{"formula": "C₄CaFe₂O₁₂", "sg": "P-1", "xc": "r²SCAN", "net spin moment [μB/atom]": 0.00}